DFT results

compound & symmetry & method & remark & result \\
\hline
Mg2ZrO4 & C2/m & r²SCAN+D3(BJ)-ATM & - & directionally averaged hole effective mass (harmonic mean) 0.995 mₑ \\
YVS4 & P-1 & rVV10 & - & directionally averaged hole effective mass (harmonic mean) 1.452 mₑ; G_Hill 10.99 GPa; Hill-averaged Young's modulus 28.41 GPa; Poisson's ratio (Voigt–Reuss–Hill average) 0.293 \\
MnCr2Se4 & P-1 & HISS & doubtful & directionally averaged hole effective mass (harmonic mean) 0.544 mₑ; maximum atom-resolved spin moment 4.610 μ_B \\
Ga4PAsSb2 & Amm2 & mBJ & - & directionally averaged hole effective mass (harmonic mean) 0.154 mₑ \\
Ba2AgAuO4 & C2/m & DFT-PBEsol & - & directionally averaged hole effective mass (harmonic mean) 1.303 mₑ; G_Hill 26.09 GPa; Hill-averaged Young's modulus 70.65 GPa; highest Γ-point phonon frequency of the simulation cell 557.8 cm-1; Poisson's ratio (Voigt–Reuss–Hill average) 0.354; longitudinal wave velocity of the polycrystalline aggregate 3.888 km/s \\
P2Se3 & P-3m1 & HSE06+D3(BJ) & doubtful & directionally averaged hole effective mass (harmonic mean) 0.268 mₑ \\
KRb3Br3ClF4 & Amm2 & DFT-r2SCAN & doubtful & directionally averaged hole effective mass (harmonic mean) 2.304 mₑ \\
H2InIBr4 & P1 & r²SCAN+D3(BJ) & doubtful & directionally averaged hole effective mass (harmonic mean) 1.799 mₑ \\
CaMg2ZnBi2N6 & P1 & DFT-PBEsol & doubtful: the gap is so narrow that the bands may be inverted & directionally averaged hole effective mass (harmonic mean) 0.869 mₑ \\
NaH2SI & Pmma & DFT-r2SCAN & - & directionally averaged hole effective mass (harmonic mean) 1.171 mₑ \\
TaIrSi & F-43m & BLYP & doubtful & directionally averaged hole effective mass (harmonic mean) 0.722 mₑ \\
BaSnWO6 & P312 & MS1 & doubtful & directionally averaged hole effective mass (harmonic mean) 2.130 mₑ \\
BaSrCu2S2F2 & P4mm & BEEF-vdW & - & directionally averaged hole effective mass (harmonic mean) 1.126 mₑ; G_Hill 27.22 GPa; Hill-averaged Young's modulus 70.34 GPa; elastic constant C11 102.3 GPa; elastic constant C12 27.19 GPa \\
MgHgTe2 & P3m1 & MS-PBEl & doubtful: the gap is so narrow that the bands may be inverted & directionally averaged hole effective mass (harmonic mean) 0.082 mₑ \\
KAlSeTe & I2_12_12_1 & PBEsol+D3 & - & directionally averaged hole effective mass (harmonic mean) 0.580 mₑ \\
magnesium metaborate & Cccm & DFT-PBEsol & doubtful & directionally averaged hole effective mass (harmonic mean) 1.120 mₑ \\